Calculated properties

formula & symmetry & system & method & remark & result \\
\hline
Ag₄Cu (101) surface & I4/m & 10.0 Å film & PBEsol & - & work function 4.1 eV \\
ordered MoSSe₀.₅Te₀.₅ & Cm & nanosheet, 1 layer & HSE06+D3 & - & mean distance to the nearest neighbour 2.452 Å; height between the outermost atoms 3.521 Å; lattice constant a 3.256 Å; lattice constant b 5.606 Å \\
Cr2Ag2SbS6 & C2/m & (010) surface, 5.4 Å film & LDA & - & largest spin moment on one atom 2.996 μB \\
AgAl₃Mn₂ & P4/mmm & - & PBEsol & - & density of states within about 0.4 eV of the Fermi level 0.499 states/eV per atom; spin polarisation near the Fermi level -32.38 %; largest spin moment on one atom 2.143 μB \\
CrP₂ (100) surface & C2/m & 3.5 Å film & r2SCAN & - & surface energy 1.4 J/m² \\
Cs3H2F & I4/mmm & - & HSE06 & - & theoretical band gap 3.6 eV \\
ordered Sc₀.₂In₀.₄Al₀.₄N & Cm & Va_Al⁰ (site 2 of 2), 30-atom cell & r2SCAN & - & mean outward shift of the defect site's first shell of neighbours 0.197 Å; largest shift of a host atom 0.272 Å \\
HfZrTaTe2Se4 & Cm & - & LDA & doubtful: it includes the strain energy of another functional's geometry & energy of mixing from HfZrTaTe6 and HfZrTaSe6 in the Cm structure 14.39 meV/atom \\